Relaxed structures from a DFT study of interstitial B in BN (F-43m)

They can include metastable forms and reference structures, such as a clean host or a free molecule. Learned potentials proposed many of the starting structures, and made any amorphous part.

A periodic cell (B109N108, charge -1), relaxed in HSE06:
217
Lattice="0 10.8294 0 -10.8294 0 0 0 0 10.8294" pbc="T T T"
B -3.608 0.002 0.002
B -9.01 1.845 0.014
B -5.411 1.811 0.001
B -1.848 1.853 0.001
B -7.206 3.622 0.004
B -3.623 3.619 0.002
B -0.006 3.618 0.006
B -9.019 5.408 0.005
B -5.402 5.406 0.001
B -1.819 5.403 0.006
B -7.175 7.169 0
B -3.614 7.215 0.002
B -0.018 7.178 0.018
B -8.995 8.795 0.031
B -5.417 9.025 0
B -0.107 0.231 0.107
N -6.317 0.905 0.904
N -2.719 0.912 0.908
N -8.11 2.733 0.914
N -4.514 2.709 0.908
N -0.917 2.735 0.917
N -9.927 4.512 0.911
N -6.306 4.512 0.91
N -2.72 4.512 0.911
N -8.107 6.289 0.917
N -4.512 6.317 0.908
N -0.917 6.29 0.917
N -6.31 8.114 0.905
N -2.711 8.119 0.906
N -8.153 9.919 0.872
N -4.513 9.927 0.903
N -0.909 9.94 0.909
N -9.931 1.008 0.987
N -9.92 8.011 0.993
B -9.042 0.012 1.798
B -5.418 0.001 1.803
B -7.218 1.808 1.806
B -3.614 1.804 1.809
B -0.001 1.853 1.848
B -9.02 3.622 1.818
B -5.412 3.608 1.809
B -1.814 3.618 1.814
B -7.211 5.407 1.813
B -3.613 5.417 1.81
B -0.006 5.403 1.819
B -5.413 7.221 1.809
B -1.809 7.217 1.809
B -10.819 9.016 1.795
B -7.232 9.024 1.793
B -3.609 9.024 1.805
B -1.807 10.826 1.807
B -9.024 7.168 1.85
N -8.12 0.905 2.708
N -4.515 0.901 2.71
N -0.908 0.912 2.719
N -9.928 2.739 2.738
N -6.313 2.707 2.711
N -2.713 2.708 2.713
N -8.114 4.512 2.719
N -4.513 4.512 2.712
N -0.911 4.512 2.72
N -9.927 6.286 2.739
N -6.312 6.317 2.712
N -2.713 6.317 2.713
N -8.119 8.114 2.715
N -4.513 8.123 2.71
N -0.906 8.119 2.711
N -9.928 9.928 2.706
N -6.323 9.926 2.702
N -2.714 9.928 2.714
B -7.221 0.001 3.606
B -0.002 0.002 3.608
B -9.024 1.811 3.613
B -5.414 1.803 3.61
B -1.809 1.804 3.614
B -7.215 3.608 3.612
B -3.612 3.609 3.612
B -0.002 3.619 3.623
B -9.023 5.406 3.622
B -5.413 5.416 3.611
B -1.81 5.417 3.613
B -7.215 7.221 3.612
B -3.611 7.222 3.611
B -0.002 7.215 3.614
B -9.025 9.024 3.607
B -5.417 9.025 3.608
B -1.805 9.024 3.609
B -3.611 10.828 3.611
N -9.927 0.905 4.512
N -6.314 0.901 4.509
N -2.71 0.901 4.515
N -8.116 2.709 4.51
N -4.512 2.706 4.512
N -0.908 2.709 4.514
N -9.927 4.512 4.512
N -6.313 4.512 4.512
N -2.712 4.512 4.513
N -8.116 6.316 4.512
N -4.512 6.318 4.512
N -0.908 6.317 4.512
N -9.927 8.121 4.512
N -6.314 8.123 4.512
N -2.71 8.123 4.513
N -8.122 9.927 4.511
N -4.512 9.927 4.512
N -0.903 9.927 4.513
B -9.023 0.002 5.416
B -1.803 0.001 5.418
B -7.215 1.804 5.41
B -3.61 1.803 5.414
B -0.001 1.811 5.411
B -9.023 3.619 5.401
B -5.412 3.609 5.412
B -1.809 3.608 5.413
B -7.214 5.417 5.411
B -3.611 5.416 5.413
B -0.001 5.406 5.402
B -9.022 7.215 5.41
B -5.413 7.222 5.413
B -1.809 7.221 5.413
B -7.219 9.024 5.415
B -3.608 9.025 5.417
B 0 9.025 5.417
B -5.412 10.828 5.413
N -8.117 0.912 6.305
N -4.509 0.901 6.314
N -0.904 0.905 6.317
N -9.926 2.739 6.286
N -6.311 2.708 6.311
N -2.711 2.707 6.313
N -8.114 4.512 6.305
N -4.512 4.512 6.313
N -0.91 4.512 6.306
N -9.927 6.287 6.286
N -6.312 6.318 6.312
N -2.712 6.317 6.312
N -8.118 8.119 6.314
N -4.512 8.123 6.314
N -0.905 8.114 6.31
N -9.926 9.928 6.319
N -6.31 9.928 6.31
N -2.702 9.926 6.323
B -10.812 0.012 7.226
B -3.606 0.001 7.221
B -5.41 1.804 7.215
B -1.806 1.808 7.218
B -9.023 1.853 7.176
B -7.211 3.618 7.211
B -3.612 3.608 7.215
B -0.004 3.622 7.206
B -9.019 5.403 7.205
B -5.411 5.417 7.214
B -1.813 5.407 7.212
B -7.216 7.217 7.216
B -3.612 7.221 7.215
B 0 7.169 7.175
B -9.034 9.017 7.229
B -5.415 9.024 7.219
B -1.793 9.024 7.232
B -7.216 10.826 7.216
N -9.923 1.008 8.037
N -9.933 8.013 8.034
N -6.305 0.912 8.117
N -2.708 0.905 8.12
N -8.107 2.735 8.107
N -4.51 2.709 8.116
N -0.914 2.733 8.11
N -9.927 4.512 8.113
N -6.305 4.512 8.114
N -2.719 4.512 8.114
N -8.108 6.29 8.108
N -4.512 6.316 8.116
N -0.917 6.289 8.107
N -6.314 8.119 8.118
N -2.715 8.114 8.119
N -8.115 9.94 8.115
N -4.511 9.927 8.122
N -0.872 9.919 8.153
B -8.915 0.23 8.915
B -5.416 0.002 9.023
B -1.798 0.012 9.042
B -3.613 1.811 9.024
B -0.014 1.845 9.01
B -7.176 1.853 9.023
B -9.019 3.618 9.019
B -5.401 3.619 9.023
B -1.818 3.622 9.02
B -7.205 5.403 9.019
B -3.622 5.406 9.023
B -0.005 5.408 9.019
B -9.007 7.179 9.007
B -5.41 7.215 9.022
B -1.85 7.168 9.024
B -0.031 8.795 8.995
B -7.229 9.017 9.034
B -3.607 9.024 9.025
N -4.512 0.905 9.927
N -8.037 1.008 9.923
N -0.987 1.008 9.931
N -9.927 2.725 9.927
N -6.286 2.739 9.926
N -2.738 2.739 9.928
N -8.113 4.512 9.927
N -4.512 4.512 9.927
N -0.911 4.512 9.927
N -9.927 6.298 9.927
N -6.286 6.287 9.927
N -2.739 6.286 9.927
N -8.034 8.013 9.933
N -0.993 8.011 9.92
N -4.512 8.121 9.927
N -9.933 9.193 9.933
N -6.319 9.928 9.926
N -2.706 9.928 9.928
B -9.925 10.514 9.925
B -7.226 0.012 10.812
B -1.795 9.016 10.819

A periodic cell (B109N108, charge +1), relaxed in HSE06:
217
Lattice="0 10.8294 0 -10.8294 0 0 0 0 10.8294" pbc="T T T"
B -7.221 0.002 0
B -9.022 1.803 0
B -5.417 1.807 0
B -1.805 1.805 -0.001
B -7.218 3.607 0
B -7.22 7.22 -0.001
N -0.839 6.251 0.683
N -2.774 8.186 0.683
N -9.929 0.9 0.904
N -6.318 0.903 0.903
N -2.707 0.9 0.903
N -8.122 2.707 0.903
N -4.511 2.71 0.904
N -0.903 2.709 0.902
N -9.928 4.513 0.896
N -6.315 4.514 0.904
N -2.697 4.527 0.899
N -8.125 6.317 0.903
N -4.498 6.328 0.899
N -9.942 8.111 0.9
N -6.315 8.122 0.902
N -8.125 9.925 0.904
N -4.512 9.926 0.896
N -0.914 9.911 0.9
B -1.805 7.22 1.089
B -9.023 0.002 1.807
B -5.416 0.002 1.803
B -7.22 1.805 1.805
B -3.61 1.805 1.805
B 0 1.805 1.805
B -9.023 3.608 1.803
B -5.416 3.608 1.807
B -1.805 3.612 1.805
B -10.827 5.412 1.788
B -7.22 5.415 1.805
B -3.612 5.413 1.821
B -9.027 7.22 1.805
B -5.413 7.22 1.805
B -10.827 9.027 1.823
B -7.22 9.025 1.805
B -3.612 9.027 1.787
B -1.805 10.827 1.805
B -1.802 7.222 2.521
N -8.122 0.903 2.707
N -4.511 0.9 2.706
N -0.903 0.9 2.707
N -9.929 2.71 2.706
N -6.317 2.707 2.707
N -2.707 2.709 2.707
N -8.125 4.514 2.706
N -4.511 4.513 2.714
N -0.914 4.527 2.71
N -9.942 6.328 2.711
N -6.315 6.317 2.707
N -8.124 8.122 2.707
N -4.498 8.111 2.71
N -9.927 9.927 2.714
N -6.315 9.925 2.706
N -2.696 9.912 2.71
N -2.771 6.253 2.925
N -0.836 8.188 2.929
B -10.827 0.012 3.62
B -7.218 0.002 3.609
B -3.614 0.001 3.612
B -9.022 1.807 3.609
B -5.417 1.803 3.609
B -1.805 1.805 3.61
B -10.825 3.609 3.612
B -7.221 3.608 3.609
B -3.612 3.598 3.62
B -9.024 5.41 3.612
B -5.426 5.413 3.619
B -7.22 7.22 3.61
B -9.013 9.027 3.62
B -5.416 9.029 3.612
B -1.802 5.354 3.712
B -10.767 7.217 3.713
B -3.671 7.223 3.712
B -1.807 9.087 3.713
N -9.923 0.906 4.513
N -6.318 0.903 4.51
N -2.709 0.904 4.513
N -8.121 2.706 4.51
N -4.516 2.703 4.512
N -0.901 2.705 4.513
N -9.925 4.51 4.516
N -6.321 4.508 4.512
N -8.12 6.315 4.513
N -6.319 8.124 4.513
N -8.118 9.931 4.513
N -4.515 9.929 4.516
N -2.71 4.475 4.559
N -4.55 6.314 4.558
N -0.887 6.302 4.566
N -9.889 8.125 4.56
N -2.722 8.137 4.566
N -0.899 9.965 4.559
B -9.019 0.005 5.415
B -5.419 0.005 5.415
B -1.805 0.025 5.438
B -10.825 1.807 5.416
B -7.22 1.805 5.414
B -3.614 1.802 5.415
B -9.02 3.605 5.415
B -5.42 3.605 5.415
B -1.804 3.585 5.437
B -10.814 5.399 5.444
B -7.222 5.41 5.415
B -3.622 5.402 5.442
B -9 7.219 5.438
B -5.439 7.22 5.437
B -10.816 9.037 5.442
B -7.217 9.029 5.416
B -3.625 9.04 5.444
B -1.805 7.22 5.454
N -8.12 0.904 6.317
N -4.517 0.905 6.316
N -0.9 0.915 6.323
N -9.923 2.705 6.316
N -6.319 2.705 6.317
N -2.71 2.695 6.323
N -8.12 4.508 6.316
N -4.522 4.503 6.324
N -0.898 4.498 6.329
N -9.913 6.312 6.329
N -6.329 6.315 6.323
N -2.713 6.312 6.329
N -8.11 8.124 6.323
N -4.526 8.127 6.328
N -0.897 8.127 6.329
N -9.918 9.936 6.324
N -6.32 9.931 6.316
N -2.713 9.941 6.329
B -10.823 0.011 7.218
B -7.22 0.004 7.22
B -3.616 0.011 7.221
B -9.021 1.805 7.22
B -5.419 1.805 7.219
B -1.805 1.805 7.22
B -10.823 3.599 7.221
B -7.22 3.606 7.219
B -3.616 3.598 7.218
B -9.013 5.408 7.221
B -5.426 5.408 7.218
B -1.805 5.403 7.219
B -10.817 7.22 7.22
B -7.22 7.22 7.22
B -3.622 7.22 7.219
B -9.013 9.031 7.218
B -5.426 9.031 7.221
B -1.805 9.037 7.22
N -9.923 0.905 8.124
N -6.319 0.904 8.123
N -2.71 0.914 8.116
N -8.12 2.705 8.123
N -4.517 2.705 8.123
N -0.9 2.695 8.116
N -9.918 4.503 8.116
N -6.32 4.508 8.123
N -2.713 4.498 8.111
N -8.11 6.315 8.116
N -4.526 6.312 8.111
N -0.897 6.312 8.111
N -9.913 8.127 8.111
N -6.33 8.124 8.116
N -2.713 8.127 8.111
N -8.12 9.931 8.123
N -4.522 9.936 8.116
N -0.898 9.941 8.111
B -9.02 0.005 9.024
B -5.42 0.005 9.024
B -1.804 0.024 9.002
B -10.825 1.802 9.024
B -7.22 1.805 9.025
B -3.614 1.807 9.024
B -9.019 3.604 9.024
B -5.419 3.605 9.024
B -1.805 3.585 9.001
B -10.817 5.402 8.997
B -7.217 5.41 9.024
B -3.626 5.399 8.995
B -9 7.22 9.002
B -5.44 7.219 9.001
B -1.805 7.219 8.986
B -10.814 9.04 8.995
B -7.222 9.029 9.024
B -3.623 9.037 8.997
N -8.121 0.903 9.929
N -4.516 0.906 9.927
N -0.901 0.904 9.927
N -9.923 2.703 9.927
N -6.318 2.706 9.929
N -2.709 2.705 9.927
N -8.118 4.508 9.927
N -4.515 4.51 9.924
N -0.9 4.474 9.88
N -9.89 6.314 9.881
N -6.319 6.315 9.927
N -2.723 6.302 9.873
N -8.121 8.124 9.927
N -4.551 8.125 9.88
N -0.888 8.137 9.874
N -9.925 9.929 9.924
N -6.321 9.931 9.927
N -2.71 9.965 9.881
B -1.808 5.353 10.726
B -10.769 7.222 10.727
B -3.672 7.217 10.726
B -1.802 9.086 10.727
B -10.825 0.001 10.827
B -3.612 0.012 10.819
B -10.828 3.598 10.819
B -3.614 3.609 10.827
B -9.013 5.413 10.819
B -5.416 5.41 10.827
B -9.024 9.029 10.827
B -5.426 9.027 10.819

A periodic cell (B109N108, charge +3), relaxed in HSE06:
217
Lattice="0 10.8294 0 -10.8294 0 0 0 0 10.8294" pbc="T T T"
B -9.036 1.797 0.007
B -1.803 1.801 0.002
B -3.588 3.605 0.01
B -0.025 3.617 0.01
B -5.407 5.426 0.007
B -1.81 5.421 0.002
B -7.227 7.245 0.01
B -0.015 7.234 0.008
B -9.031 9.029 0.002
B -5.411 9.023 0.002
B -1.806 9.026 0.001
B -7.215 10.807 0.01
B -3.598 10.818 0.008
B -5.354 1.744 0.06
B -7.221 3.611 0.146
B -9.089 5.479 0.06
N -9.926 0.906 0.897
N -6.316 0.904 0.899
N -2.706 0.902 0.902
N -8.128 2.705 0.916
N -4.515 2.705 0.899
N -0.905 2.71 0.902
N -9.928 4.517 0.899
N -6.315 4.517 0.916
N -2.708 4.512 0.902
N -8.127 6.318 0.899
N -4.516 6.316 0.897
N -0.907 6.321 0.902
N -9.931 8.126 0.902
N -6.32 8.124 0.902
N -2.71 8.123 0.9
N -8.122 9.928 0.902
N -4.512 9.926 0.902
N -0.903 9.929 0.9
B -7.215 1.794 1.826
B -3.598 1.796 1.815
B -0.005 1.805 1.806
B -9.039 3.617 1.826
B -5.404 3.605 1.826
B -1.806 3.611 1.808
B -7.227 5.429 1.826
B -3.608 5.418 1.806
B -0.015 5.427 1.816
B -9.037 7.234 1.815
B -5.415 7.225 1.806
B -1.809 7.225 1.806
B -7.221 9.026 1.808
B -3.607 9.023 1.806
B -0.006 9.029 1.806
B -9.027 10.827 1.806
B -5.405 10.818 1.816
B -1.804 10.827 1.806
N -8.122 0.901 2.705
N -4.512 0.902 2.707
N -0.903 0.904 2.704
N -9.931 2.71 2.705
N -6.317 2.707 2.709
N -2.708 2.708 2.706
N -8.126 4.516 2.709
N -4.512 4.512 2.705
N -0.905 4.514 2.706
N -9.931 6.321 2.707
N -6.32 6.321 2.705
N -2.71 6.319 2.704
N -8.124 8.124 2.706
N -4.514 8.123 2.704
N -0.905 8.124 2.705
N -9.929 9.929 2.704
N -6.318 9.928 2.706
N -2.708 9.928 2.705
B -9.031 1.801 3.604
B -5.411 1.801 3.61
B -1.806 1.803 3.607
B -7.221 3.611 3.607
B -3.605 3.611 3.607
B -0.008 3.611 3.607
B -9.031 5.421 3.61
B -5.411 5.421 3.604
B -1.806 5.42 3.607
B -7.221 7.227 3.607
B -3.607 7.225 3.604
B -0.005 7.225 3.61
B -9.03 9.026 3.607
B -5.412 9.026 3.607
B -1.806 9.026 3.607
B -7.221 10.825 3.607
B -3.607 10.827 3.61
B -0.006 10.827 3.604
N -9.931 0.902 4.507
N -6.32 0.902 4.509
N -2.71 0.904 4.51
N -8.126 2.707 4.506
N -4.512 2.71 4.509
N -0.905 2.708 4.509
N -9.931 4.512 4.509
N -6.317 4.516 4.506
N -2.708 4.514 4.509
N -8.122 6.321 4.509
N -4.512 6.321 4.507
N -0.903 6.319 4.51
N -9.929 8.123 4.51
N -6.318 8.124 4.509
N -2.708 8.124 4.509
N -8.124 9.928 4.509
N -4.514 9.929 4.51
N -0.905 9.928 4.509
B -7.227 1.794 5.388
B -3.608 1.805 5.408
B -0.015 1.796 5.399
B -9.039 3.605 5.388
B -5.403 3.617 5.388
B -1.806 3.611 5.406
B -7.215 5.429 5.388
B -3.598 5.427 5.398
B -0.005 5.418 5.408
B -9.027 7.225 5.408
B -5.405 7.235 5.398
B -1.804 7.225 5.408
B -7.221 9.026 5.406
B -3.607 9.029 5.408
B -0.005 9.023 5.408
B -9.037 10.818 5.399
B -5.415 10.827 5.408
B -1.809 10.827 5.408
N -8.127 0.905 6.315
N -4.516 0.906 6.317
N -0.907 0.902 6.313
N -9.928 2.705 6.315
N -6.315 2.705 6.298
N -2.708 2.71 6.312
N -8.127 4.517 6.298
N -4.514 4.517 6.315
N -0.905 4.512 6.312
N -9.926 6.316 6.317
N -6.315 6.318 6.315
N -2.706 6.321 6.312
N -8.122 8.124 6.312
N -4.512 8.126 6.312
N -0.903 8.123 6.314
N -9.931 9.926 6.313
N -6.32 9.928 6.312
N -2.71 9.929 6.314
B -7.221 3.612 7.068
B -9.089 1.744 7.154
B -5.407 1.797 7.207
B -1.81 1.801 7.212
B -3.588 3.617 7.204
B -0.025 3.605 7.204
B -9.035 5.426 7.207
B -1.803 5.421 7.212
B -5.353 5.479 7.154
B -7.215 7.245 7.204
B -3.598 7.235 7.206
B -0.005 7.225 7.216
B -9.031 9.023 7.212
B -5.411 9.03 7.212
B -1.806 9.026 7.213
B -7.227 10.807 7.204
B -3.608 10.827 7.216
B -0.015 10.818 7.206
N -9.928 0.904 8.116
N -6.315 0.887 8.116
N -2.708 0.901 8.121
N -8.095 2.737 8.148
N -4.497 2.705 8.116
N -0.908 2.707 8.117
N -9.945 4.517 8.116
N -6.347 4.486 8.148
N -2.705 4.516 8.117
N -8.127 6.335 8.116
N -4.514 6.318 8.116
N -0.905 6.321 8.121
N -9.931 8.124 8.121
N -6.317 8.128 8.117
N -2.708 8.124 8.119
N -8.126 9.924 8.117
N -4.512 9.928 8.121
N -0.905 9.928 8.119
B -7.221 1.657 9.022
B -3.588 1.794 9.028
B -0.025 1.794 9.016
B -9.175 3.611 9.022
B -7.222 3.611 9.022
B -5.268 3.612 9.021
B -1.806 3.611 9.022
B -3.588 5.429 9.016
B -0.025 5.429 9.028
B -7.221 5.565 9.021
B -9.039 7.245 9.028
B -5.403 7.245 9.016
B -1.806 7.227 9.022
B -7.221 9.026 9.022
B -3.605 9.026 9.022
B -0.008 9.026 9.022
B -9.039 10.807 9.016
B -5.404 10.807 9.028
B -1.806 10.825 9.022
N -8.128 0.887 9.928
N -4.515 0.904 9.928
N -0.905 0.901 9.923
N -9.945 2.705 9.928
N -6.347 2.737 9.896
N -2.705 2.707 9.926
N -8.095 4.485 9.896
N -4.497 4.517 9.928
N -0.908 4.516 9.926
N -9.928 6.318 9.928
N -6.315 6.335 9.928
N -2.708 6.321 9.923
N -8.126 8.128 9.926
N -4.512 8.124 9.923
N -0.905 8.124 9.925
N -9.931 9.928 9.923
N -6.317 9.924 9.926
N -2.708 9.928 9.925
B -3.608 7.225 10.828
B -0.005 10.827 10.828

A periodic cell (B109N108, charge +2, net moment 1 μB), relaxed in HSE06:
217
Lattice="0 10.8294 0 -10.8294 0 0 0 0 10.8294" pbc="T T T"
N -0.843 6.258 0.744
N -2.766 8.181 0.744
N -9.927 0.903 0.901
N -6.317 0.903 0.902
N -2.707 0.901 0.901
N -8.122 2.707 0.902
N -4.513 2.707 0.901
N -0.903 2.709 0.902
N -9.927 4.512 0.901
N -6.317 4.512 0.901
N -2.702 4.518 0.897
N -8.123 6.318 0.902
N -4.506 6.322 0.897
N -9.933 8.117 0.897
N -6.316 8.122 0.901
N -8.122 9.927 0.901
N -4.512 9.927 0.9
N -0.908 9.921 0.897
B -1.805 7.22 1.038
B -9.018 0.006 1.802
B -5.421 0.006 1.805
B -1.805 0.009 1.804
B -10.827 1.805 1.804
B -7.22 1.805 1.804
B -3.612 1.805 1.804
B -9.018 3.604 1.805
B -5.421 3.604 1.802
B -1.805 3.601 1.804
B -10.805 5.39 1.814
B -7.22 5.412 1.804
B -3.634 5.39 1.793
B -9.015 7.22 1.804
B -5.424 7.22 1.804
B -10.805 9.049 1.793
B -7.219 9.027 1.804
B -3.634 9.049 1.814
B -1.805 7.22 2.568
N -8.122 0.903 2.706
N -4.513 0.903 2.706
N -0.903 0.901 2.706
N -9.927 2.707 2.706
N -6.318 2.707 2.706
N -2.707 2.709 2.706
N -8.122 4.512 2.706
N -4.512 4.512 2.707
N -0.908 4.518 2.711
N -9.933 6.322 2.711
N -6.316 6.318 2.706
N -8.123 8.122 2.706
N -4.507 8.117 2.711
N -9.927 9.927 2.707
N -6.317 9.927 2.706
N -2.702 9.921 2.711
N -2.766 6.258 2.863
N -0.843 8.181 2.864
B -10.826 0.013 3.615
B -7.22 0.004 3.61
B -3.621 0.011 3.617
B -9.02 1.805 3.61
B -5.419 1.805 3.61
B -1.805 1.805 3.611
B -10.818 3.599 3.617
B -7.219 3.606 3.61
B -3.613 3.597 3.615
B -9.013 5.404 3.617
B -5.428 5.412 3.615
B -7.22 7.22 3.611
B -9.011 9.028 3.615
B -5.426 9.036 3.617
B -1.784 5.339 3.701
B -10.754 7.199 3.701
B -3.685 7.24 3.701
B -1.825 9.1 3.701
N -9.924 0.904 4.511
N -6.319 0.904 4.51
N -2.709 0.905 4.513
N -8.121 2.706 4.51
N -4.515 2.706 4.511
N -0.9 2.704 4.513
N -9.923 4.508 4.515
N -6.319 4.51 4.511
N -2.709 4.485 4.544
N -8.119 6.315 4.513
N -4.54 6.315 4.544
N -0.889 6.303 4.549
N -9.899 8.124 4.544
N -6.32 8.124 4.513
N -2.721 8.136 4.549
N -8.121 9.93 4.511
N -4.517 9.931 4.515
N -0.901 9.955 4.544
B -9.02 0.005 5.414
B -5.422 0.007 5.417
B -1.808 0.023 5.435
B -10.824 1.805 5.416
B -7.219 1.805 5.414
B -3.615 1.805 5.416
B -9.017 3.603 5.417
B -5.419 3.605 5.414
B -1.802 3.587 5.435
B -10.81 5.396 5.443
B -7.22 5.41 5.416
B -3.619 5.405 5.437
B -9.002 7.217 5.435
B -5.437 7.223 5.435
B -10.82 9.034 5.437
B -7.219 9.03 5.416
B -3.629 9.044 5.443
B -1.805 7.22 5.451
N -8.121 0.904 6.315
N -4.516 0.905 6.316
N -0.901 0.911 6.32
N -9.923 2.705 6.316
N -6.318 2.706 6.315
N -2.709 2.699 6.32
N -8.12 4.509 6.316
N -4.518 4.506 6.319
N -0.898 4.502 6.325
N -9.917 6.313 6.325
N -6.326 6.315 6.32
N -2.711 6.314 6.324
N -8.114 8.124 6.32
N -4.523 8.126 6.325
N -0.899 8.125 6.324
N -9.921 9.933 6.319
N -6.32 9.931 6.316
N -2.712 9.937 6.325
B -10.823 0.01 7.216
B -7.219 0.004 7.218
B -3.616 0.01 7.22
B -9.02 1.805 7.218
B -5.419 1.805 7.218
B -1.805 1.805 7.218
B -10.823 3.6 7.22
B -7.219 3.606 7.218
B -3.616 3.6 7.216
B -9.014 5.409 7.22
B -5.425 5.409 7.216
B -1.805 5.404 7.218
B -10.819 7.22 7.218
B -7.22 7.22 7.218
B -3.62 7.22 7.218
B -9.014 9.031 7.216
B -5.425 9.031 7.22
B -1.805 9.035 7.218
N -9.923 0.905 8.121
N -6.318 0.904 8.121
N -2.709 0.911 8.116
N -8.121 2.706 8.121
N -4.516 2.705 8.121
N -0.901 2.699 8.116
N -9.921 4.506 8.117
N -6.32 4.509 8.121
N -2.712 4.502 8.112
N -8.114 6.315 8.116
N -4.523 6.313 8.112
N -0.899 6.314 8.113
N -9.917 8.126 8.112
N -6.326 8.124 8.116
N -2.711 8.125 8.113
N -8.12 9.931 8.121
N -4.518 9.933 8.117
N -0.898 9.937 8.112
B -9.017 0.007 9.019
B -5.419 0.005 9.022
B -1.802 0.023 9.002
B -10.824 1.805 9.021
B -7.219 1.805 9.022
B -3.615 1.805 9.021
B -9.02 3.605 9.022
B -5.422 3.603 9.019
B -1.808 3.587 9.002
B -10.82 5.405 9
B -7.219 5.41 9.021
B -3.629 5.395 8.994
B -9.002 7.223 9.002
B -5.437 7.217 9.002
B -1.805 7.22 8.986
B -10.81 9.044 8.994
B -7.22 9.03 9.021
B -3.619 9.034 9
N -8.121 0.904 9.927
N -4.515 0.904 9.926
N -0.9 0.905 9.924
N -9.924 2.706 9.926
N -6.319 2.706 9.927
N -2.709 2.704 9.924
N -8.121 4.51 9.926
N -4.517 4.508 9.921
N -0.901 4.485 9.893
N -9.899 6.316 9.892
N -6.32 6.315 9.924
N -2.721 6.303 9.888
N -8.119 8.124 9.924
N -4.54 8.123 9.892
N -0.889 8.136 9.887
N -9.923 9.931 9.921
N -6.319 9.93 9.926
N -2.709 9.955 9.892
B -1.826 5.339 10.736
B -10.754 7.241 10.736
B -3.685 7.199 10.736
B -1.784 9.1 10.736
B -10.818 0.012 10.819
B -7.219 0.004 10.827
B -3.613 0.013 10.822
B -9.02 1.805 10.827
B -5.419 1.805 10.827
B -1.805 1.805 10.826
B -10.826 3.597 10.822
B -7.22 3.606 10.827
B -3.621 3.599 10.819
B -9.011 5.412 10.822
B -5.426 5.404 10.819
B -7.219 7.22 10.826
B -9.013 9.036 10.819
B -5.428 9.028 10.822
